Computed values

Task: estimate the harmonic transition-state theory on RPBE//rev-vdW-DF2 result for the elementary step Al(CH3)2Cl* → Al(CH3)2* + Cl* on NiAl(110) (Al/Ni termination, CH3 precoverage 7.5 nm⁻²) (lateral cell area: 0.94 nm²) (remark: an adsorbed state may be short-lived; the layer has a lower arrangement that the search missed; the barrier may be far too high, as the path may not begin at the reactant's lowest pose; the layer rearranges into a higher form than its reference, and a lower one may exist; the reactant is unbound in this method, so this means little).
Answer: log10 of the forward rate constant in s⁻¹ (200 °C) -8.0, log10 of the forward rate constant in s⁻¹ (300 °C) -4.9 and log10 of the forward rate constant in s⁻¹ (400 °C) -2.7

Q: What does rev-vdW-DF2 give for the band of the scissor of CH2 bonded to C and two Ru (2 modes per cell) at the reacting site after the step Et* → CH2=CH2* + H* (earlier: Et is adsorbed alone) on clean (0001) surface of ruthenium (A_cell = 1.0 nm²) (remark: not checked against measurements; the product may have lower forms)?
A: The infrared intensity (per cell, field normal to the surface) is 2.7 km/mol.

Q: What does HSE06-D3(BJ)//r2SCAN+rVV10 give for the reaction B-N-H* + SiH2Cl2 → B-N-SiH2Cl* + HCl (next cycle's ligand exchange; following N-H* + BCl3 → N-BCl2* + HCl and then N-BCl2* + NH3 → N-BCl(NH2)* + HCl and then N-BCl(NH2)* + NH3 → N-B(NH2)2* + HCl; the grafted B is bonded to one NH of the surface) on β-Si3N4(0001) with 6.0 NH2 and 6.0 NH per nm² (1.50 nm² cell)?
A: The calculated gap of the thin slab with its surface states (before the step) is 4.17 eV, the highest occupied level of the slab (before the step, relative to vacuum) is -4.92 eV, the lowest unoccupied level of the slab (before the step, relative to vacuum) is -0.75 eV, the calculated gap of the thin slab with its surface states (after the step, with any gaseous product gone) is 4.56 eV, the highest occupied level of the slab (after the step, with any gaseous product gone, relative to vacuum) is -5.85 eV and the lowest unoccupied level of the slab (after the step, with any gaseous product gone, relative to vacuum) is -1.30 eV.

Q: What does rev-vdW-DF2 give for the band of the C-C stretch of CH bonded to two C (mixed with the bend of CH bonded to two C; the 3rd highest in wavenumber of 4 such; one mode per cell) at the reacting site after the step O-H* + SiPh(OMe)3 → O-SiPh(OMe)2* + MeOH on (101)-oriented alpha-cristobalite SiO2 with 4.9 Q3 Si-OH surface sites per nm² (A_cell = 1.6 nm²) (remark: the product may have lower forms)?
A: The mean length of the stretching bonds is 1.405 Å.

Q: What does PBE0-D3(BJ)/SMD//B3LYP-D4 give for Si-Ge bond oxidation in an aqueous medium with H2O2 as the oxidizing agent (SiGe represented by a SiH2(GeH3)-GeH3 cluster) (1 further explicit water, etchant at 1 mol/L, an alternative to the lowest path found, multistep oxidation) (remark: this method missed its lab check; ωB97M-V's barriers for Ge and SiGe are far above those from measured etch rates)?
A: The Gibbs energy barrier at 25 °C (largest rise from the reactants or any minimum reached first) is 146.5 kJ/mol.

Task: estimate the rev-vdW-DF2 result for TiI4 on Si-terminated C54 TiSi2(111) with preadsorbed N(CH3)2 (3.7 nm⁻²) (lateral cell area: 1.36 nm²).
Answer: net Bader charge on the adsorbate -0.35 e, work function change on adsorption 1.33 eV and highest harmonic wavenumber of the adsorbate 308 cm-1

Q: What does rev-vdW-DF2 give for the reaction MoO2F2* → MoOF2* + O* on Mo(110) precovered with 10.7 F per nm² (1.12 nm² cell) (remark: this method missed its lab check on clean surfaces' barriers; the layer rearranges into a higher form than its reference, and a lower one may exist; the layer has a lower arrangement that the search missed; only an estimate, as no saddle converged)?
A: The activation barrier from the adsorbed reactant is 0.25 eV.

Task: estimate the rev-vdW-DF2 result for a subsurface O interstitial in CoSi(100) (Co/Si termination) (10.3 O/nm² adlayer (8 per cell), weakest-bound atom placed in its most stable position at most 2.15 Å beneath the surface, all others adsorbed).
Answer: height of O above the clean surface's top atoms -0.40 Å, distance from O to the nearest Si 1.74 Å, distance from O to the nearest Co 1.93 Å, distance from O to the nearest other O of the layer 2.33 Å and Bader charge of O -1.46 e

Task: estimate the PW6B95-D3(BJ)//ωB97X-D3(BJ) result for the protolytic ligand exchange Sc(N(CH3)2)3 + N2H4 → Sc(N(CH3)2)2(NH2NH) + HN(CH3)2 in the gas phase (remark: the same calculation in ωB97M-V missed its lab check on activation energies; the saddle lies below the separated products).
Answer: activation enthalpy at 298 K (from separated reactants, singlet path) -70.1 kJ/mol

Q: What does r2SCAN+rVV10 on r2SCAN geometries give for an added Ir atom in a-CaMgSi2O6 (-1 charge state, Fermi level at the middle of the gap, averaged over supercells using the most stable site in each) (remark: not checked against measurements; a learned potential made the glass)?
A: The solution energy (against bulk Ir) is 4.24 eV and the solution energy (against a free Ir atom) is -3.33 eV.

Task: estimate the G0W0@ωB97X-D3(BJ)//ωB97X-D3(BJ) result for gaseous SiMe(SH) (name: methyl(sulfanyl)silicon).
Answer: binding energy of occupied level 7 (counted from the highest, with levels of like energy grouped) 15.9 eV

Task: estimate the HSE06 result for a defect pair of Cd incorporated on the In sublattice and Cd incorporated on the In sublattice in ZB InP (charge -1, spin 1/2, about C2v symmetry, nucleus: P with 4 In at 2.56 to 2.57 Å, 8.34 Å from the atom with the most spin, mean of 2 alike) (remark: probably depends on the cell's size; the isotropic part lacks core polarization).
Answer: principal ³¹P hyperfine value (smallest in size) -2.61 MHz, principal ³¹P hyperfine value (middle in size) -2.89 MHz and principal ³¹P hyperfine value (largest in size) 28.3 MHz

Q: What does r2SCAN molecular dynamics give for one impact of a neutral 5 eV O atom on bare Cu(111) slab (θ = 0°, trajectory passing 0.71 Å from one outermost Cu and 1.90 Å from a second outermost Cu, substrate at 0 K) (remark: not checked against measurements; one trajectory, not a mean)?
A: The relaxed depth of the O that stays (below the host's highest atom, negative above it) is -1.3 Å and the number of the slab's bonds left broken (between the atoms that remain, after relaxing) is 0.00.

Task: estimate the PBEsol ΔSCF on r2SCAN+rVV10 geometries result for a surface Co atom (bonded to 9 Co, and to B of the adsorbate; level with the adsorbate-free surface's top heavy atom) beside the adsorbed product of the step B2H6 → H* + B2H5* (B2H6 dissociates at its B-H bond) on clean (0001) surface of cobalt (adsorbed at a surface density of 1.19 × 10¹⁴ per cm²) (remark: its lab check passed, but had no case like this; the product may have lower forms; about the mean of a spin-split line).
Answer: core-level Co 2p3/2 binding-energy shift (relative to the substrate's own line) -0.12 eV

Q: What does GGA-PBEsol give for polar Pca2₁ HfO2 with cation-site fractions of 3.12% La and 3.12% P (fully relaxed at zero stress, one Hf30LaPO64 special quasirandom structure, uniform switching path that exchanges the polar and spacer layers) (remark: not checked against measurements)?
A: The energy of the reversed state relative to the start, with the dopants left in place is 6.9 meV per formula unit and the spontaneous polarization (half the charge switched along c) is 46.8 μC/cm².

Q: What does rev-vdW-DF2 give for the band of the O-H stretch of OH bonded to three Hf (one mode per cell) at the reacting site before the step O-H* + O-HfCl3* → (O)2HfCl2* + HCl (earlier: HfCl4 binds at O-H and loses Cl as HCl; one surface proton had also moved) on hydroxylated monoclinic HfO2(001) (bridging OH density 7.6 nm⁻²) (A_cell = 1.1 nm²) (remark: not checked against measurements)?
A: The infrared intensity (per cell, field normal to the surface) is 0.6 km/mol.